r2SCAN on HSE06 geometries run on MgO (Fm-3m), B on Mg's site next to a vacancy of O, charge +2, spin 1/2, about Cs symmetry, nucleus: Mg with 5 O at 2.03 to 2.10 Å, with the most spin finished: CQ(²⁵Mg) = 3.96 MHz, net spin within the atom's Voronoi cell = 0.157 electrons